Computed values

orthorhombic Ru2P (Pnma, orthorhombic) / DFT (r2SCAN) / states at the Fermi level per eV per atom of its element (Ru 4d): 0.93 / states at the Fermi level per eV per atom of its element (P 3p): 0.087
Mg2NbIr5B2 (P4/mbm) / DFT (r2SCAN) / states at the Fermi level per eV per atom of its element (Nb 4d): 1.11 / states at the Fermi level per eV per atom of its element (Ir 5d): 0.22 / states at the Fermi level per eV per atom of its element (B 2p): 0.083
hexagonal Ta2InC (P6_3/mmc, hexagonal) / DFT (r2SCAN) / states at the Fermi level per eV per atom of its element (Ta 5d): 0.68 / states at the Fermi level per eV per atom of its element (In 5s): 0.005 / states at the Fermi level per eV per atom of its element (In 5p): 0.12 / states at the Fermi level per eV per atom of its element (C 2p): 0.062
monoclinic La4NiPt2 (C2/m, monoclinic) / DFT (r2SCAN) / states at the Fermi level per eV per atom of its element (La 5d): 0.77 / states at the Fermi level per eV per atom of its element (La 4f): 0.083 / states at the Fermi level per eV per atom of its element (Ni 3d): 0.25 / states at the Fermi level per eV per atom of its element (Pt 5d): 0.071
tetragonal La5Sc4Ge4 (I4/m, tetragonal) / DFT (r2SCAN) / states at the Fermi level per eV per atom of its element (La 5d): 0.92 / states at the Fermi level per eV per atom of its element (La 4f): 0.073 / states at the Fermi level per eV per atom of its element (Sc 3d): 0.83 / states at the Fermi level per eV per atom of its element (Ge 4s): 0.011 / states at the Fermi level per eV per atom of its element (Ge 4p): 0.14
Mg3MnTa2N6 (C2/m) / DFT (r2SCAN) / states at the Fermi level per eV per atom of its element (Mn 3d): 0.45 / states at the Fermi level per eV per atom of its element (Ta 5d): 0.11 / states at the Fermi level per eV per atom of its element (N 2p): 0.074
Ag13Ga5 (Pm) / DFT (r2SCAN) / states at the Fermi level per eV per atom of its element (Ag 4d): 0.046 / states at the Fermi level per eV per atom of its element (Ga 4s): 0.080 / states at the Fermi level per eV per atom of its element (Ga 4p): 0.39
Dy2Ni2Sn (P4/mbm) / DFT (r2SCAN) / states at the Fermi level per eV per atom of its element (Dy 5d): 0.57 / states at the Fermi level per eV per atom of its element (Ni 3d): 0.37 / states at the Fermi level per eV per atom of its element (Sn 5s): 0.027 / states at the Fermi level per eV per atom of its element (Sn 5p): 0.38
tetragonal Ca2Zn4Ga3Al (P-4m2, tetragonal) / DFT (r2SCAN) / states at the Fermi level per eV per atom of its element (Ca 3d): 0.34 / states at the Fermi level per eV per atom of its element (Zn 3d): 0.014 / states at the Fermi level per eV per atom of its element (Ga 4s): 0.033 / states at the Fermi level per eV per atom of its element (Ga 4p): 0.54 / states at the Fermi level per eV per atom of its element (Al 3p): 0.35
monoclinic Ba3RhIn (C2/m, monoclinic) / DFT (r2SCAN) / states at the Fermi level per eV per atom of its element (Ba 5d): 0.43 / states at the Fermi level per eV per atom of its element (Rh 4d): 0.11 / states at the Fermi level per eV per atom of its element (In 5s): 0.009 / states at the Fermi level per eV per atom of its element (In 5p): 0.62
YCu3V4O12 (C2/m) / r2SCAN+U / states at the Fermi level per eV per atom of its element (Y 4d): 0.005 / states at the Fermi level per eV per atom of its element (Cu 3d): 0.14 / states at the Fermi level per eV per atom of its element (V 3d): 0.37 / states at the Fermi level per eV per atom of its element (O 2p): 0.033
monoclinic La8Ag2Sn (C2/m, monoclinic) / DFT (r2SCAN) / states at the Fermi level per eV per atom of its element (La 5d): 1.08 / states at the Fermi level per eV per atom of its element (La 4f): 0.11 / states at the Fermi level per eV per atom of its element (Ag 4d): 0.066 / states at the Fermi level per eV per atom of its element (Sn 5s): 0.019 / states at the Fermi level per eV per atom of its element (Sn 5p): 0.28